Computed values

## CH2 on O-precovered Ir(111) (quarter monolayer, fcc hollows, 2×2 periodicity), coverage 0.98 × 10¹⁴ cm⁻², molecular state
RPBE results
remark: partly dissociated, with a bond stretched by over 18%; at best metastable, as a reacted form is lower in r2SCAN+rVV10
shortest C-Ir bond length between adsorbate and surface: 2.03 Å